Relaxed structures from a DFT study of an S vacancy near the interface of amorphous Al2O3 on monolayer MoS2

They can include metastable forms and reference structures, such as a clean host or a free molecule. Learned potentials proposed many of the starting structures, and made any amorphous part.

A periodic cell (Al60H8Mo16O94S31), relaxed in HSE06+D3(BJ):
209
Lattice="12.6898 0 0 0 10.9897 0 0 0 19.6064" pbc="T T T"
S 5.223 4.47 1.54
S 0.466 7.174 1.527
S 3.633 7.186 1.495
S 6.786 7.17 1.544
S 2.08 9.941 1.546
S 5.19 9.943 1.537
S 0.437 1.729 1.64
S 3.63 1.714 1.566
S 6.792 1.711 1.575
S 9.968 1.707 1.59
S 8.382 4.448 1.585
S 11.563 4.449 1.585
S 2.016 4.471 1.566
S 9.959 7.197 1.577
S 8.38 9.945 1.57
S 11.529 9.947 1.583
Mo 2.087 6.314 3.044
Mo 5.167 6.302 3.049
Mo 3.638 8.962 3.04
Mo 2.056 0.788 3.104
Mo 5.201 0.783 3.101
Mo 8.369 0.785 3.114
Mo 11.553 0.781 3.13
Mo 6.787 3.545 3.116
Mo 9.972 3.545 3.126
Mo 0.459 3.566 3.149
Mo 3.626 3.569 3.088
Mo 8.37 6.277 3.113
Mo 11.568 6.288 3.099
Mo 0.468 9.012 3.066
Mo 6.772 9.013 3.081
Mo 9.962 9.027 3.12
S 3.631 1.721 4.625
S 9.961 1.702 4.649
S 2.094 4.539 4.634
S 5.168 4.516 4.626
S 0.529 7.207 4.608
S 6.716 7.202 4.622
S 9.972 7.197 4.645
S 2.073 9.863 4.575
S 5.173 9.88 4.613
S 8.354 9.932 4.641
S 11.579 9.922 4.638
S 0.469 1.7 4.662
S 6.776 1.701 4.652
S 8.374 4.452 4.662
S 11.556 4.49 4.651
H 1.953 10.624 6.584
H 8.342 6.957 6.769
H 9.047 1.989 7.075
H 3.21 2.323 7.323
O 11.381 3.506 7.333
O 2.244 2.625 7.362
O 2.263 10.891 7.457
O 11.655 6.569 7.689
O 8.516 6.882 7.714
O 10.557 9.132 7.659
O 12.343 0.637 7.835
O 4.717 2.038 7.783
O 9.45 1.645 7.872
O 0.749 8.885 7.861
O 6.624 4.566 8.008
O 3.844 4.785 8.116
Al 12.008 4.881 8.12
O 1.073 5.334 8.061
Al 1.334 1.307 8.228
Al 11.248 2.027 8.174
Al 10.236 7.539 8.184
Al 11.997 9.866 8.221
Al 0.766 7.134 8.298
O 2.726 7.568 8.311
Al 5.241 3.604 8.408
O 4.544 9.896 8.428
Al 2.192 4.045 8.48
Al 2.506 9.367 8.471
Al 7.113 6.075 8.608
O 5.606 7.136 8.588
Al 5.153 0.613 8.697
Al 3.95 6.411 8.772
O 6.822 1.077 9.129
O 0.499 2.761 9.203
Al 8.541 1.4 9.4
Al 5.512 8.73 9.369
O 2.352 1.096 9.665
O 11.573 4.825 9.849
O 10.874 1.926 9.931
O 10.104 7.209 9.888
O 0.234 7.306 9.998
O 12.025 9.904 10.004
O 9.359 0.039 10.159
O 5.254 3.387 10.197
O 2.626 3.748 10.162
O 6.874 9.354 10.237
O 2.156 9.647 10.234
O 7.595 6.192 10.307
O 4.855 0.54 10.504
O 3.695 6.158 10.526
O 8.024 2.576 10.628
Al 1.609 2.375 10.651
Al 11.785 3.273 10.672
Al 11.528 6.398 10.742
Al 11.223 0.289 10.804
Al 3.123 0.136 10.945
Al 6.209 1.924 10.853
O 4.641 8.568 10.887
Al 0.576 8.841 10.898
Al 3.993 4.447 11.105
Al 8.226 10.1 11.074
Al 8.936 7.14 11.306
O 0.151 0.938 11.381
Al 3.416 7.556 11.631
Al 5.628 9.96 11.73
O 0.496 3.249 11.83
Al 6.839 5.611 11.778
O 9.164 8.832 11.823
O 7.059 0.183 11.98
O 10.56 3.535 12.015
O 2.608 1.665 12.141
Al 8.847 3.126 12.053
O 10.242 6.231 12.091
O 1.756 7.929 12.125
O 12.566 5.7 12.237
O 5.32 4.969 12.279
O 12.052 8.42 12.303
O 3.906 10.347 12.415
O 10.644 10.831 12.484
O 5.884 2.284 12.61
O 2.873 4.382 12.633
O 7.713 4.318 12.664
O 7.745 6.794 12.725
Al 0.753 1.548 12.907
Al 10.548 9.115 12.997
Al 1.002 4.436 13.085
Al 10.952 4.94 13.073
Al 0.456 7.167 13.113
O 8.834 1.805 13.185
O 6.211 9.033 13.164
O 4.007 7.139 13.31
Al 7.095 1.255 13.596
Al 3.2 2.715 13.607
Al 10.329 1.052 13.691
Al 6.091 3.817 13.67
O 1.411 0.042 13.783
Al 3.146 10.843 13.858
Al 3.387 5.599 13.997
O 12.004 1.556 14.072
O 1.474 2.864 14.125
Al 8.121 5.723 14.081
O 1.556 5.886 14.121
Al 4.91 8.416 14.139
O 12.185 4.353 14.291
O 9.647 4.797 14.286
O 9.473 8.659 14.439
O 4.343 3.885 14.463
O 3.741 1.306 14.646
O 12.091 7.157 14.644
Al 7.491 9.154 14.727
O 6.887 2.621 14.798
O 6.567 5.251 14.782
O 6.956 10.913 14.773
O 3.661 9.511 14.912
O 11.72 9.762 14.903
Al 0.263 10.96 15.093
O 9.784 0.437 15.194
Al 12.593 2.84 15.37
O 6.031 8.255 15.466
Al 0.061 5.651 15.64
O 8.483 6.568 15.683
Al 10.144 7.133 15.723
O 3.643 5.861 15.791
Al 9.919 4.354 16.009
Al 12.542 8.386 15.966
Al 10.04 9.802 15.992
O 0.509 1.305 16.246
O 10.806 2.825 16.208
Al 4.438 4.336 16.221
O 1.151 9.638 16.193
Al 4.093 1.445 16.392
O 11.017 5.678 16.373
O 8.254 9.631 16.393
O 0.682 4.124 16.456
Al 2.885 9.536 16.487
Al 7.079 0.029 16.609
Al 7.036 2.76 16.558
Al 7.109 5.513 16.56
O 0.972 7.012 16.587
Al 9.859 1.401 16.656
O 10.898 8.351 16.742
O 3.371 3.023 16.8
O 8.349 4.138 16.755
O 5.747 1.32 16.856
O 5.923 4.093 17.024
O 8.17 1.446 17.114
Al 2.641 6.621 17.081
O 3.018 0.209 17.184
Al 5.582 8.082 17.153
O 3.646 8.145 17.287
O 10.578 0.005 17.456
Al 1.981 3.832 17.589
O 6.336 6.657 17.634
Al 1.371 0.797 17.666
O 5.964 9.786 17.663
H 11.345 10.87 18.039
O 2.617 5.302 18.18
H 5.475 10.213 18.368
O 1.544 2.374 18.541
O 0.356 10.858 18.695
H 0.589 10.016 19.077
H 1.043 2.375 19.372

A periodic cell (Al60H8Mo16O94S31, charge -1, net moment 1 μB), relaxed in HSE06+D3(BJ):
209
Lattice="12.6898 0 0 0 10.9897 0 0 0 19.6064" pbc="T T T"
S 2.052 4.501 1.536
S 0.468 7.279 1.533
S 3.659 7.268 1.503
S 5.275 10.041 1.52
S 0.463 1.783 1.646
S 3.67 1.775 1.567
S 6.841 1.797 1.583
S 10.006 1.784 1.603
S 5.258 4.544 1.551
S 8.417 4.531 1.598
S 11.591 4.527 1.588
S 6.824 7.255 1.562
S 9.986 7.279 1.592
S 2.079 10.016 1.555
S 8.428 10.026 1.586
S 11.562 10.019 1.61
Mo 2.095 6.332 3.011
Mo 3.725 9.085 3.011
Mo 2.091 0.858 3.105
Mo 5.253 0.859 3.101
Mo 8.411 0.867 3.126
Mo 11.584 0.853 3.147
Mo 0.493 3.627 3.138
Mo 3.664 3.625 3.087
Mo 6.824 3.626 3.126
Mo 10.008 3.623 3.135
Mo 5.194 6.383 3.062
Mo 8.402 6.357 3.128
Mo 11.596 6.364 3.104
Mo 0.49 9.088 3.099
Mo 6.825 9.1 3.096
Mo 9.997 9.105 3.141
S 3.672 1.783 4.622
S 2.126 4.588 4.631
S 5.193 4.589 4.632
S 11.601 4.563 4.649
S 0.568 7.253 4.61
S 6.747 7.284 4.639
S 2.139 9.939 4.575
S 5.231 9.968 4.628
S 0.508 1.774 4.666
S 6.814 1.784 4.661
S 10 1.786 4.66
S 8.409 4.531 4.672
S 10.006 7.269 4.662
S 8.397 10.016 4.66
S 11.609 10 4.666
H 2.026 10.68 6.585
H 8.336 6.977 6.785
H 8.867 1.607 6.952
H 3.187 2.284 7.34
O 11.383 3.464 7.311
O 2.231 2.607 7.39
O 2.212 10.893 7.51
O 11.649 6.492 7.741
O 8.518 6.875 7.727
O 10.547 9.087 7.724
O 12.283 0.62 7.836
O 9.343 1.536 7.779
O 4.719 2.049 7.808
O 0.713 8.85 7.898
O 6.659 4.563 8.019
Al 11.102 1.965 8.052
O 3.895 4.814 8.063
O 1.077 5.306 8.071
Al 12.021 4.787 8.178
Al 10.239 7.481 8.21
Al 1.261 1.32 8.264
Al 0.723 7.092 8.307
O 2.72 7.565 8.32
Al 11.978 9.851 8.252
Al 5.275 3.611 8.406
Al 2.27 4.081 8.408
O 4.576 9.918 8.402
Al 2.446 9.351 8.474
Al 7.123 6.075 8.619
O 5.624 7.147 8.575
Al 5.186 0.618 8.694
Al 3.973 6.429 8.754
O 6.842 1.092 9.155
O 0.473 2.735 9.255
Al 5.512 8.745 9.343
Al 8.591 1.418 9.42
O 2.272 1.096 9.708
O 10.672 1.913 9.794
O 11.578 4.699 9.901
O 10.104 7.133 9.91
O 0.204 7.261 10.017
O 12.024 9.926 10.049
O 2.698 3.793 10.091
O 5.293 3.421 10.206
O 6.856 9.346 10.249
O 2.122 9.641 10.239
O 9.311 10.971 10.178
O 7.575 6.181 10.329
O 4.836 0.562 10.492
O 3.732 6.163 10.511
Al 1.688 2.49 10.633
O 8.026 2.566 10.659
Al 11.811 3.043 10.68
Al 11.522 6.282 10.747
Al 11.066 0.251 10.792
O 4.612 8.591 10.845
Al 3.111 0.138 10.928
Al 6.221 1.926 10.859
Al 0.544 8.797 10.909
Al 4.031 4.462 11.105
Al 8.193 10.059 11.117
Al 8.942 7.09 11.324
O 12.476 1.187 11.394
Al 3.409 7.567 11.599
Al 5.601 9.954 11.719
O 0.571 3.301 11.825
Al 6.834 5.592 11.806
O 9.158 8.785 11.834
O 7.032 0.173 11.992
O 2.557 1.659 12.118
Al 8.85 3.109 12.082
O 10.587 3.425 12.052
O 10.226 6.141 12.097
O 1.748 7.91 12.109
O 5.306 4.977 12.331
O 12.562 5.689 12.268
O 12.053 8.414 12.341
O 3.881 10.344 12.389
O 10.566 10.791 12.51
O 5.852 2.281 12.62
O 2.901 4.348 12.607
O 7.704 4.295 12.676
O 7.752 6.769 12.749
Al 0.692 1.607 12.868
Al 10.537 9.085 13.027
Al 1.029 4.447 13.104
Al 10.962 4.865 13.078
Al 0.469 7.151 13.129
O 6.198 9.021 13.147
O 8.799 1.783 13.206
O 4.019 7.148 13.247
Al 7.065 1.241 13.605
Al 3.19 2.706 13.623
O 1.349 0.04 13.685
Al 10.304 1.044 13.697
Al 6.05 3.8 13.723
Al 3.09 10.812 13.821
Al 3.469 5.577 13.947
O 11.98 1.549 14.093
O 1.463 2.856 14.134
Al 8.13 5.674 14.086
O 1.61 5.87 14.112
Al 4.905 8.393 14.127
O 12.197 4.343 14.319
O 9.645 4.728 14.293
O 4.296 3.882 14.523
O 9.464 8.612 14.46
O 3.718 1.26 14.605
O 12.138 7.143 14.669
Al 7.484 9.137 14.729
O 6.853 2.591 14.814
O 6.574 5.228 14.779
O 6.948 10.89 14.778
O 3.645 9.491 14.875
O 11.687 9.753 14.908
Al 0.244 10.948 15.045
O 9.769 0.434 15.209
Al 12.573 2.818 15.387
O 6.027 8.252 15.458
Al 0.039 5.631 15.669
O 3.757 5.983 15.683
O 8.478 6.513 15.699
Al 10.107 7.13 15.761
Al 9.883 4.339 16.031
Al 12.543 8.37 15.976
Al 10.042 9.8 16.005
O 1.167 9.595 16.08
O 0.514 1.271 16.231
O 10.789 2.816 16.241
Al 4.091 1.394 16.346
Al 4.284 4.4 16.39
O 10.993 5.668 16.378
O 8.254 9.61 16.393
O 0.65 4.103 16.501
Al 2.881 9.519 16.459
Al 7.073 0.005 16.618
Al 6.982 2.734 16.574
Al 7.059 5.471 16.554
O 0.987 6.962 16.631
Al 9.837 1.389 16.678
O 3.313 2.912 16.753
O 8.305 4.104 16.767
O 10.9 8.34 16.754
O 5.732 1.282 16.851
O 5.855 4.07 17.012
Al 2.698 6.627 16.965
O 8.145 1.427 17.127
Al 5.579 8.066 17.146
O 3.012 0.172 17.155
O 3.647 8.146 17.273
O 10.564 10.978 17.468
Al 1.974 3.734 17.563
O 6.309 6.631 17.622
Al 1.377 0.765 17.654
O 5.971 9.758 17.671
O 2.931 5.144 17.862
H 11.334 10.828 18.042
H 5.544 10.15 18.437
O 1.533 2.328 18.557
O 0.359 10.731 18.571
H 0.637 10.244 19.346
H 1.037 2.322 19.397

A periodic cell (Al60H8Mo16O94S31, charge -2, net moment 2 μB), relaxed in HSE06+D3(BJ):
209
Lattice="12.6898 0 0 0 10.9897 0 0 0 19.6064" pbc="T T T"
S 2.124 4.504 1.549
S 5.318 4.501 1.543
S 0.521 7.294 1.535
S 3.736 7.262 1.496
S 2.122 10.028 1.55
S 5.345 10.031 1.53
S 3.728 1.766 1.573
S 6.905 1.786 1.589
S 10.067 1.794 1.613
S 8.484 4.535 1.604
S 11.657 4.54 1.6
S 6.921 7.282 1.556
S 10.056 7.292 1.601
S 8.492 10.035 1.597
S 11.613 10.034 1.62
S 0.526 1.793 1.66
Mo 2.142 6.375 3.009
Mo 5.303 6.355 3.025
Mo 3.743 9.085 3.004
Mo 2.148 0.855 3.115
Mo 5.312 0.853 3.103
Mo 8.476 0.871 3.137
Mo 0.557 3.638 3.144
Mo 3.727 3.609 3.095
Mo 6.888 3.615 3.124
Mo 10.073 3.633 3.143
Mo 8.475 6.367 3.129
Mo 11.661 6.38 3.115
Mo 0.54 9.103 3.105
Mo 6.899 9.107 3.108
Mo 11.642 0.865 3.158
Mo 10.057 9.116 3.152
S 3.733 1.772 4.628
S 2.192 4.614 4.624
S 5.265 4.584 4.627
S 0.632 7.277 4.627
S 6.815 7.276 4.64
S 2.187 9.935 4.59
S 5.269 9.956 4.619
S 0.57 1.782 4.673
S 6.872 1.78 4.667
S 10.062 1.798 4.672
S 8.468 4.537 4.671
S 11.669 4.576 4.654
S 10.068 7.278 4.672
S 8.459 10.025 4.675
S 11.666 10.013 4.676
H 2.052 10.692 6.572
H 8.295 7 6.774
H 8.837 1.568 6.937
H 3.162 2.285 7.322
O 11.356 3.462 7.323
O 2.211 2.608 7.394
O 2.192 10.894 7.511
O 11.631 6.493 7.747
O 8.494 6.884 7.715
O 10.52 9.093 7.742
O 12.26 0.62 7.843
O 9.31 1.523 7.77
O 4.703 2.05 7.821
O 0.692 8.85 7.909
Al 11.066 1.954 8.03
O 6.65 4.557 8.041
O 3.883 4.816 8.065
O 1.059 5.305 8.077
Al 12.002 4.787 8.171
Al 10.214 7.48 8.196
Al 11.958 9.852 8.247
Al 1.24 1.319 8.257
Al 0.701 7.091 8.299
O 2.701 7.566 8.324
Al 5.26 3.612 8.402
Al 2.258 4.085 8.398
O 4.558 9.918 8.408
Al 2.424 9.351 8.466
Al 7.109 6.08 8.61
O 5.607 7.148 8.578
Al 5.168 0.615 8.691
Al 3.956 6.432 8.748
O 6.824 1.086 9.163
O 0.458 2.731 9.261
Al 5.495 8.745 9.342
Al 8.573 1.415 9.415
O 2.25 1.093 9.709
O 10.647 1.909 9.782
O 11.561 4.696 9.898
O 10.083 7.126 9.901
O 0.187 7.258 10.017
O 2.682 3.797 10.086
O 12.007 9.926 10.05
O 5.274 3.421 10.208
O 2.106 9.638 10.238
O 9.29 10.97 10.179
O 7.558 6.186 10.324
O 6.839 9.344 10.253
O 4.819 0.56 10.494
O 3.717 6.165 10.509
Al 1.676 2.493 10.627
O 8.008 2.563 10.657
Al 11.796 3.035 10.665
Al 11.504 6.279 10.736
Al 11.044 0.25 10.786
O 4.597 8.591 10.847
Al 3.093 0.135 10.924
Al 6.201 1.928 10.853
Al 0.526 8.795 10.903
Al 4.014 4.464 11.1
Al 8.175 10.056 11.118
Al 8.926 7.088 11.315
O 12.445 1.19 11.395
Al 3.391 7.568 11.596
Al 5.584 9.953 11.72
O 0.555 3.298 11.822
Al 6.818 5.591 11.798
O 9.143 8.781 11.83
O 7.017 0.166 11.998
O 10.571 3.423 12.045
O 2.54 1.661 12.116
Al 8.834 3.107 12.077
O 10.21 6.139 12.092
O 1.73 7.908 12.108
O 5.29 4.978 12.328
O 12.544 5.686 12.266
O 12.036 8.415 12.341
O 3.862 10.344 12.389
O 10.544 10.789 12.508
O 5.837 2.279 12.617
O 2.884 4.35 12.602
O 7.689 4.294 12.668
O 7.737 6.767 12.743
Al 0.672 1.609 12.862
Al 10.521 9.085 13.026
Al 1.012 4.445 13.1
Al 10.947 4.861 13.071
Al 0.451 7.149 13.125
O 8.783 1.784 13.204
O 4.001 7.149 13.245
O 6.178 9.018 13.151
Al 7.049 1.24 13.604
Al 3.172 2.707 13.622
O 1.33 0.042 13.677
Al 10.288 1.043 13.695
Al 6.029 3.8 13.721
Al 3.071 10.813 13.82
Al 3.453 5.576 13.945
O 11.963 1.55 14.089
O 1.446 2.856 14.131
Al 8.115 5.672 14.079
O 1.592 5.868 14.108
Al 4.885 8.392 14.132
O 12.18 4.34 14.316
O 9.629 4.724 14.285
O 4.276 3.883 14.52
O 9.444 8.612 14.457
O 3.7 1.261 14.603
O 12.12 7.14 14.666
Al 7.465 9.14 14.733
O 6.837 2.592 14.808
O 6.557 5.23 14.769
O 6.93 10.891 14.78
O 3.628 9.494 14.875
O 11.667 9.753 14.9
Al 0.231 10.942 15.042
O 9.751 0.435 15.206
Al 12.558 2.814 15.388
O 6.005 8.265 15.467
Al 0.022 5.626 15.668
O 3.742 5.991 15.675
O 8.462 6.511 15.691
Al 10.089 7.128 15.758
Al 9.864 4.336 16.026
Al 12.527 8.366 15.974
Al 10.027 9.8 16.003
O 1.154 9.584 16.054
O 0.498 1.265 16.227
O 10.771 2.814 16.236
Al 4.068 1.393 16.349
Al 4.251 4.406 16.404
O 10.974 5.665 16.371
O 8.24 9.611 16.391
O 0.634 4.099 16.5
Al 7.035 5.465 16.546
Al 2.862 9.521 16.461
Al 7.051 0.001 16.627
Al 6.959 2.73 16.571
O 0.969 6.956 16.627
Al 9.819 1.387 16.679
O 10.884 8.337 16.746
O 5.713 1.281 16.841
O 3.288 2.909 16.75
O 8.284 4.101 16.755
O 5.833 4.067 16.997
Al 2.683 6.63 16.962
O 2.985 0.174 17.145
O 8.126 1.425 17.123
Al 5.559 8.069 17.158
O 3.628 8.146 17.267
O 10.554 10.975 17.457
Al 1.952 3.727 17.576
O 6.285 6.624 17.606
Al 1.352 0.764 17.664
O 5.956 9.754 17.687
O 2.927 5.136 17.837
H 11.316 10.818 18.042
H 5.641 10.089 18.535
O 0.349 10.682 18.536
O 1.498 2.323 18.556
H 1.073 2.306 19.442
H 0.582 10.29 19.378

A periodic cell (Al60H8Mo16O94S31, charge -2), relaxed in HSE06+D3(BJ):
209
Lattice="12.6898 0 0 0 10.9897 0 0 0 19.6064" pbc="T T T"
S 3.753 7.282 1.493
S 2.131 10.046 1.538
S 5.393 10.063 1.513
S 3.749 1.772 1.552
S 6.94 1.813 1.602
S 10.09 1.803 1.632
S 2.129 4.524 1.56
S 5.352 4.535 1.56
S 8.502 4.549 1.636
S 11.675 4.55 1.628
S 0.595 7.269 1.587
S 6.876 7.259 1.619
S 10.071 7.288 1.632
S 8.515 10.034 1.613
S 11.642 10.025 1.638
S 0.537 1.81 1.668
Mo 3.783 9.135 2.951
Mo 2.169 0.866 3.105
Mo 5.337 0.871 3.095
Mo 3.746 3.605 3.082
Mo 2.281 6.31 3.065
Mo 5.183 6.303 3.094
Mo 11.691 6.379 3.142
Mo 0.588 9.11 3.116
Mo 6.9 9.133 3.116
Mo 8.5 0.875 3.151
Mo 11.667 0.865 3.17
Mo 0.582 3.646 3.167
Mo 6.905 3.63 3.154
Mo 10.094 3.638 3.172
Mo 8.479 6.368 3.161
Mo 10.08 9.117 3.174
S 3.752 1.774 4.619
S 0.704 7.262 4.625
S 6.777 7.275 4.641
S 2.245 9.949 4.577
S 5.275 9.98 4.615
S 0.597 1.78 4.681
S 6.892 1.782 4.678
S 10.088 1.794 4.69
S 5.244 4.546 4.679
S 8.485 4.545 4.704
S 2.249 4.573 4.671
S 11.694 4.582 4.682
S 10.087 7.284 4.698
S 8.472 10.026 4.688
S 11.704 10.009 4.688
H 2.072 10.7 6.563
H 8.29 6.994 6.769
H 8.826 1.557 6.936
H 3.159 2.282 7.324
O 11.346 3.461 7.323
O 2.207 2.605 7.394
O 2.188 10.893 7.508
O 11.626 6.492 7.744
O 8.487 6.883 7.711
O 10.514 9.093 7.739
O 12.254 0.619 7.84
O 9.301 1.52 7.768
O 4.696 2.048 7.818
O 0.686 8.849 7.905
Al 11.057 1.951 8.026
O 6.644 4.556 8.034
O 3.876 4.814 8.064
O 1.053 5.303 8.072
Al 11.995 4.785 8.169
Al 10.208 7.479 8.191
Al 11.953 9.851 8.242
Al 1.234 1.317 8.254
Al 0.696 7.089 8.294
O 2.695 7.564 8.319
Al 5.253 3.61 8.397
Al 2.252 4.082 8.396
O 4.553 9.916 8.404
Al 2.417 9.349 8.46
Al 7.102 6.079 8.605
O 5.601 7.146 8.574
Al 5.162 0.613 8.686
Al 3.949 6.431 8.744
O 6.816 1.085 9.16
O 0.451 2.732 9.257
Al 5.489 8.743 9.338
Al 8.565 1.414 9.413
O 2.241 1.09 9.708
O 10.641 1.908 9.779
O 11.555 4.696 9.895
O 10.077 7.126 9.896
O 0.181 7.257 10.013
O 12.002 9.925 10.046
O 2.675 3.795 10.084
O 5.268 3.421 10.204
O 6.832 9.342 10.249
O 2.101 9.635 10.233
O 9.283 10.969 10.176
O 7.552 6.184 10.319
O 4.812 0.558 10.49
O 3.709 6.165 10.505
Al 1.669 2.492 10.624
O 8.001 2.563 10.653
Al 11.789 3.035 10.661
Al 11.497 6.279 10.732
Al 11.038 0.249 10.781
Al 6.193 1.927 10.849
O 4.591 8.59 10.843
Al 3.086 0.133 10.92
Al 0.519 8.794 10.898
Al 4.008 4.463 11.095
Al 8.168 10.055 11.114
Al 8.919 7.087 11.31
O 12.439 1.189 11.391
Al 3.384 7.568 11.592
Al 5.577 9.952 11.716
O 0.547 3.297 11.819
Al 6.811 5.59 11.793
O 9.136 8.78 11.825
O 7.01 0.166 11.994
O 10.564 3.422 12.04
O 2.534 1.661 12.113
Al 8.827 3.107 12.073
O 10.203 6.139 12.087
O 1.723 7.908 12.105
O 5.283 4.977 12.323
O 12.537 5.686 12.262
O 12.029 8.414 12.336
O 3.854 10.342 12.385
O 10.538 10.789 12.504
O 5.829 2.279 12.613
O 2.877 4.35 12.599
O 7.681 4.294 12.663
O 7.729 6.767 12.737
Al 0.665 1.609 12.859
Al 10.514 9.084 13.021
Al 1.005 4.445 13.096
Al 10.94 4.861 13.066
Al 0.443 7.149 13.121
O 6.171 9.017 13.146
O 8.776 1.783 13.199
O 3.994 7.149 13.242
Al 7.042 1.24 13.599
Al 3.165 2.706 13.618
O 1.323 0.042 13.675
Al 10.281 1.043 13.69
Al 6.022 3.8 13.716
Al 3.064 10.814 13.816
Al 3.446 5.576 13.941
O 11.955 1.55 14.085
O 1.439 2.856 14.128
Al 8.108 5.672 14.074
O 1.584 5.868 14.105
Al 4.877 8.393 14.128
O 12.173 4.34 14.311
O 9.622 4.724 14.28
O 4.269 3.883 14.516
O 9.438 8.612 14.452
O 3.693 1.261 14.6
O 12.113 7.141 14.661
Al 7.458 9.14 14.729
O 6.83 2.592 14.803
O 6.55 5.23 14.764
O 6.923 10.891 14.776
O 3.62 9.494 14.872
O 11.661 9.753 14.897
Al 0.224 10.943 15.04
O 9.744 0.435 15.201
Al 12.55 2.814 15.383
O 5.998 8.265 15.463
Al 0.015 5.627 15.662
O 3.734 5.99 15.671
O 8.454 6.511 15.685
Al 10.083 7.128 15.752
Al 9.856 4.336 16.021
Al 12.52 8.366 15.97
Al 10.02 9.8 15.998
O 1.146 9.585 16.054
O 0.491 1.266 16.224
O 10.763 2.814 16.231
Al 4.061 1.393 16.346
Al 4.245 4.405 16.398
O 10.967 5.665 16.366
O 8.233 9.611 16.386
O 0.626 4.1 16.495
Al 7.029 5.466 16.541
Al 2.855 9.521 16.458
Al 7.044 0.001 16.622
Al 6.952 2.73 16.566
O 0.961 6.956 16.622
Al 9.811 1.387 16.674
O 3.281 2.909 16.745
O 10.876 8.337 16.742
O 5.706 1.282 16.836
O 8.277 4.101 16.75
O 5.826 4.067 16.993
Al 2.675 6.629 16.958
O 2.977 0.175 17.142
O 8.118 1.425 17.118
Al 5.553 8.069 17.154
O 3.621 8.146 17.264
O 10.546 10.976 17.452
Al 1.945 3.727 17.568
O 6.277 6.624 17.601
Al 1.345 0.766 17.661
O 5.948 9.755 17.683
O 2.918 5.136 17.835
H 11.311 10.821 18.035
H 5.648 10.086 18.537
O 0.335 10.69 18.534
O 1.491 2.326 18.553
H 1.065 2.308 19.439
H 0.562 10.297 19.377
